Calculated properties

glassy InGaZnO₄, reaction Ga-O + H2O → Ga-OH + H-O of one molecule with one Ga-O bond, at a representative 1.84 Å Ga–O bond, with the attacked Ga coordinated by 4 O, and the leaving O by 2 Ga and 1 Zn at 118° and 122° to that bond | r2SCAN+rVV10 (remark: a learned potential made the glass; other bonds change too; the attacked bond doesn't fully break; includes a lasting rearrangement of the glass) | zero-point correction to the transition-state energy (relative to the free gas and the empty glass): 0.00 eV | zero-point correction to the reaction energy (from the free gas and the empty glass): 0.11 eV
glassy Ta₂O₅, reaction Ta-O + CH3OH → Ta-OCH3 + H-O of one molecule with one Ta-O bond, attack at Ta 6-fold coordinated by O, leaving O 2-fold coordinated by Ta with a 171° bond angle, one 1.97 Å bond chosen for low TS and product energies | r2SCAN+rVV10 (remark: a learned potential made the glass; other bonds change too; the attacked bond doesn't fully break) | zero-point correction to the transition-state energy (relative to the free gas and the empty glass): 0.00 eV | zero-point correction to the reaction energy (from the free gas and the empty glass): 0.11 eV